With r²SCAN+U, we obtain for LiNi4O8 [C2/m, No. 12] (temperature: 300) (remark: without scattering by spins) a lattice thermal conductivity in its best direction at 300 K by the Boltzmann equation in r2SCAN+U of 11.03 W/(m K), a mean lattice thermal conductivity with one isotope of each element at 300 K by the Boltzmann equation in r2SCAN+U of 7.49 W/(m K), a lattice thermal conductivity along a at 300 K by the Boltzmann equation in r2SCAN+U of 11.03 W/(m K), a lattice thermal conductivity along b at 300 K by the Boltzmann equation in r2SCAN+U of 10.48 W/(m K) and a lattice thermal conductivity along c at 300 K by the Boltzmann equation in r2SCAN+U of 3.72 W/(m K).
With r²SCAN, Reuss's bound at 300 K, we obtain for CdAl4As4S [R3m, No. 160] a Reuss bulk modulus at 300 K by r2SCAN of 71.0 GPa.